Computed values

Y2NiAs2 [P63/mmc], Er replacing Y (Er_Y), sublattice concentration 1/12
functional: MS1
DOS near EF (about ±0.4 eV): 0.382 states/eV per atom
electron spin polarization in an energy window around EF: -28.38 %
M_tot per cell: 2.873 Bohr magnetons
largest local magnetic moment (spin contribution): 2.811 Bohr magnetons